{"compound": "amorphous InGaZnO4 of low density (5.53 g/cm³)", "system": "O atom (bonded to 1 Ga and 2 Zn at 1.91 to 1.97 Å), defect-free, quenched sample 2", "method": "LAK on r²SCAN geometries", "remark": "such values missed their lab check; a learned potential made the glass", "nuclear quadrupole coupling constant C_Q of ¹⁷O [MHz]": -3.19}